First-principles data

Ag2Ga2STe3 [C2], P = 1.5 GPa
functional: HSE
remark: without LO-TO splitting
top zone-centre optical mode: 332 cm⁻¹

GdRu2 [Fd-3m]
functional: GGA-PBEsol
remark: not the ground state; without LO-TO splitting
top zone-centre optical mode: 260 cm⁻¹

MgZn2S3 [Pmn21]
functional: r²SCAN
remark: without LO-TO splitting
top zone-centre optical mode: 381 cm⁻¹

Sc2AsN [P4/mmm]
functional: HSE
remark: without LO-TO splitting
top zone-centre optical mode: 396 cm⁻¹